DFT results

Within DLPNO-CCSD(T)/CBS//B3LYP-D4 plus ωB97M-V/SMD solvation, the aqueous oxidation of the Si-H bond of SiH(SiH3)2-H (a cluster model of silicon) by H2O2 with NH3 (3 further explicit waters, etchant at 1 mol/L, its parts already together, multistep oxidation) (remark: this method missed its lab check) is found to have a Δ‡G at 25 °C (greatest increase from the reactants or any preceding local minimum) of 104.7 kJ mol⁻¹ and a lg(k/s⁻¹) per bond from Eyring theory at 25 °C and c(preassociated etchant) = 1 mol/L of -5.5. amorphous indium gallium oxide (In:Ga = 2:1 in atomic ratio) with interstitial hydrogen (180-atom sample no. 1) was studied in HISS + transition-state theory with r2SCAN prefactors (remark: a learned potential made the glass; the activation energy is too high, to judge by measurements), where its activation energy Ea for diffusion of the defect with charge +1 between 100 and 400 °C equals 1.26 eV and its common logarithm of the pre-exponential diffusion constant D₀ in cm² s⁻¹, charge state +1, 100 to 400 °C equals -1.4. The removal of one surface atom as H2O(g) on MgO(100) (initially clean) + 2.8 HF(ads) per nm² (1.41 nm² cell) was studied in rev-vdW-DF2//r2SCAN+rVV10 (remark: not checked against measurements; a rebuilt layer, which a real surface needn't reach; an upper bound), where its energy required for removal at the least strongly held site found, any ligands being taken from the surface equals 1.84 eV. an isolated neutral Sr–Ba atom pair (lowest electronic state found, the interaction energy over the bare nuclei's repulsion) was studied in scalar-relativistic r2SCAN (remark: not checked against measurements), where its screening function at r = 2.4 Å equals 0.000202, its screening function at r = 2.6 Å equals 0.000111, its screening function at r = 2.8 Å equals 5.6e-05, its screening function at r = 3 Å equals 2.14e-05, its screening function at r = 3.25 Å equals -1.2e-06 and its screening function at r = 3.5 Å equals -5.1e-06. Sn substituting for Al at the (211) twin boundary in θ-CuAl2 (one solute atom per 0.74 nm²) was studied in RPBE (remark: not checked against measurements), where its solute-induced change in the work of separation per solute atom in the Rice-Wang model, lowest-energy site on either fracture surface (negative = embrittling) equals -0.78 eV. Within r2SCAN+rVV10//rev-vdW-DF2, CH2C(CH2)O adsorbed on Ir(111) (remark: the same calculation in rev-vdW-DF2 missed its lab check) is found to have an energy of formation from CH4(g), H2O(g) and H2(g) of 2.22 eV. Within ωB97M-V//ωB97X-D3(BJ), the gas-phase fragmentation of CH2FCl⁺ to Cl⁺ and neutral CH2F (remark: not checked against measurements) is found to have a dissociation energy at 0 K of 5.13 eV. Mg_Si at the 30° Shockley partial in Si (Fd-3m) (Burgers vector 1/6⟨112⟩, line along ⟨110⟩, glide plane (111), core structure: glide set, with its core atoms paired along the line, one defect per 15.4 Å of line) was studied in HSE06 on r2SCAN geometries (remark: not checked against measurements), where its equilibrium charge state q at the dislocation core for EF = E_VBM + Eg/2 equals 0.00 e, its stable q (bulk site, EF − EV = Eg/2) equals -1 e, its (0/-1) transition level above the bulk valence band maximum for the defect at the dislocation core equals 0.64 eV, its (-1/-2) transition level above the bulk valence band maximum for the defect at the dislocation core equals 0.99 eV, its +1/0 charge-state transition energy in the bulk crystal, away from the dislocation, referenced to the bulk valence band edge equals 0.24 eV and its 0/-1 charge-state transition energy in the bulk crystal, away from the dislocation, referenced to the bulk valence band edge equals 0.45 eV. An iron substitutional on gallium in wurtzite GaN (charge 0, spin 5/2, about C3v symmetry, nucleus: Ga with 4 N at 1.95 Å, 3.18 Å from the atom with the most spin, mean of 3 alike) was studied in DD-PBE0 on HSE06 geometries, where its CQ(⁶⁹Ga) equals 2.25 MHz and its spin density integrated over the atom's Voronoi cell equals 0.009 electrons. Within r2SCAN+rVV10, the reaction O-SiHCl2* + H2O → O-SiHCl(OH)* + HCl (co-reactant's ligand exchange; following O-H* + SiHCl3 → O-SiHCl2* + HCl; the grafted Si is bonded to one O of the surface) on OH-terminated amorphous SiO2 (4.1 OH/nm²) (1.45 nm² cell) (remark: this method missed its lab check on barriers; one patch of a glass that a learned potential made) is found to have an activation energy from the adsorbed state of 0.54 eV, an ETS − E(separated reactants) of -0.02 eV, an Ea,rev (from adsorbed products) of 0.61 eV and an Ea,overall incl. desorption (largest energy increase from any state to a later one) of 0.54 eV. An O atom (bonded to 1 In, 1 Ga and 1 Zn; 2.84 Å from the defect) at an O vacancy (charge 0; the missing O was bonded to 3 In and 1 Zn; nearest metals In at 1.7 Å, Zn at 1.7 Å, In at 2.3 Å, In at 2.6 Å and Ga at 3.6 Å) in amorphous InGaZnO4 was studied in r2SCAN (remark: not checked against measurements; a learned potential made the glass; with the core hole its sign may differ), where its O 1s binding energy shift in the initial-state approximation, relative to the O mean in the pristine film equals 0.08 eV and its initial-state O 1s core-level binding energy shift relative to the same atom in the defect-free structure equals 0.15 eV. the aqueous cleavage of the Ga-O bond of Ga(OH)2(H2O)-OGa(OH)2(H2O) (a cluster model of Ga2O3) by HBr (3 further explicit waters, etchant at 1 mol/L, its parts already together, a path on which the metal first binds the new group) was studied in ωB97M-V/SMD//B3LYP-D4 (remark: this method missed its lab check; the metal has fewer neighbors than in many solids, so may react far more easily than its film; the metal may hold too few waters; ωB97M-V's barriers on metals are below measured ones; forms with a further bridge, which can be much lower, were left out), where its ΔG‡ component at 25 °C from the electronic energy in vacuum equals 79.0 kJ mol⁻¹, its implicit solvation contribution to the free energy barrier at 25 °C equals -48.3 kJ mol⁻¹, its ΔZPE term of the free-energy barrier ΔG‡ at 25 °C equals 0.2 kJ mol⁻¹, its thermal enthalpy contribution to ΔG‡ at 25 °C equals -2.8 kJ mol⁻¹ and its −TΔS‡ at 25 °C equals 6.1 kJ mol⁻¹. Within rev-vdW-DF2, an ordered monolayer of the carboxylic acid C9H18O2 (R-COOH → RCOO* + ½ H2, R = octyl) on clean Au(111) (3.92 molecules per nm², 2 per cell) (remark: this kind of calculation missed its lab check; such tilts were far too large; without the herringbone reconstruction) is found to have an average tilt of the tails away from the perpendicular to the surface of 46.5 deg. Within r2SCAN-D4/SMD//B3LYP-D4, the aqueous cleavage of the Si-C bond of SiF3-CH3 (a cluster model of a low-k organosilicate) by H3PO4 (3 further explicit waters, etchant at 1 mol/L, associative path) (remark: this method missed its lab check; the change with temperature is unreliable) is found to have a log10 of the Eyring rate constant per bond (s⁻¹) at 80 °C and 1 M etchant of -9.6 and a log10 of the Eyring rate constant per bond (s⁻¹) at 160 °C and 1 M etchant of -7.5. The reaction EtOH → C2H5O* + H* (by C-H scission; EtOH = ethanol) on clean W(110) (1.13 nm² cell) was studied in r2SCAN+rVV10, where its dTS(C–H) of the bond cleaved in the reaction equals 1.49 Å and its lower limit on the imaginary-mode wavenumber at the TS equals 1076 cm^-1. Within ωB97M-V//r2SCAN+rVV10, tetrahydrofuran adsorbed on hydroxylated α-Al2O3(0001), with 15.3 bridging OH per nm² (coverage 0.73 per nm², intact) (remark: not checked against measurements) is found to have an E_slab+ads − E_slab − E_ads,free of -0.70 eV. Within r2SCAN-D4/SMD//B3LYP-D4, acid-mediated (H3O⁺) hydrolytic scission of the Si–O bond in aqueous Si(OH)3-OSn(OH)3 (a molecular model of tin silicate) (3 further explicit waters, etchant at 1 mol/L, associative path) (remark: this method missed its lab check; includes the metal's uptake of water; the metal may hold too few waters; forms with a further bridge, which can be much lower, were left out) is found to have a G_rel of the reactant complex (RC) at 25 °C, with the infinitely separated reactants set to zero of -48.3 kJ mol⁻¹, a relative Gibbs energy of TS1 (Si-O formation, 25 °C, separated reactants taken as zero) of 11.4 kJ mol⁻¹, a relative free energy ΔG of the adduct IM1 at 25 °C (separated reactants taken as zero) of 9.5 kJ mol⁻¹, a relative Gibbs energy of TS2 (hydrogen transfer, 25 °C, separated reactants as zero) of 7.5 kJ mol⁻¹, a G_rel of intermediate 2 (adduct, 25 °C, reference: reactants at infinite separation) of -2.2 kJ mol⁻¹ and a Gibbs free energy of TS3 (Si-O bond cleavage) relative to the separated reactants at 25 °C of 4.7 kJ mol⁻¹. the gas-phase reaction SnFCl3 → SnFCl2 + Cl was studied in a collision-limit estimate on r2SCAN-D4//PBE0-D3(BJ) (remark: not checked against measurements), where its log10(k∞,max/s⁻¹) at 200 °C equals -20.2, its log10(k∞,max/s⁻¹) at 300 °C equals -13.6 and its log10(k∞,max/s⁻¹) at 400 °C equals -9.0. Within harmonic transition-state theory on RPBE//rev-vdW-DF2, the Langmuir–Hinshelwood step H2O* + O* → 2 OH* on the Si termination of NbSi2(10-12) is found to have a log10 kb (s⁻¹ per site, unit coverages) at 300 °C of 6.5. gaseous HfF4 (name: hafnium tetrafluoride) was studied in PBE0-D3(BJ)//ωB97X-D3(BJ) (remark: not checked against measurements), where its vertical ionization energy equals 14.44 eV, its IE_ad equals 13.87 eV, its adiabatic electron affinity equals 0.41 eV and its vertical detachment energy of the anion equals 2.17 eV. Within PBE0-D3(BJ)//ωB97X-D3(BJ), the gas-phase dissociative ionization e⁻ + HfCl3(OtBu) → HfCl3 + OtBu⁺ (rearranged) + 2 e⁻ (remark: not checked against measurements) is found to have a thermochemical threshold at 0 K of 11.28 eV. Within HSE06, substitutional W on the In site near the amorphous Al2O3/bixbyite In2O3(001) interface (0.9 Å into the bixbyite In2O3 from interface 1) (remark: one site in one model; this method missed its lab check) is found to have an ε(+3/+2) relative to the valence band maximum of bixbyite In2O3 of 2.51 eV. Interstitial manganese (Mn_i) diffusion in AlTiN2 (I41/amd) (an ordered alloy) was studied in RPBE on r2SCAN geometries, where its Mn magnetic moment at the saddle point equals 1.20 μB. free-standing 2H-WS2 monolayer with an adsorbed C atom was studied in HSE06 (remark: the same atoms are lower as another defect; the spin is unsure; such sites, shapes and spins missed their lab check), where its overall spin moment when the charge is 0 equals 0.0 μB.